DFT results

- Si$_2$GeO$_6$ [C222]: PBEsol (remark: doubtful: it includes the strain energy of another functional's geometry) mixing energy relative to SiO$_2$ and GeO$_2$ in the P6222 structure 7.264 meV/atom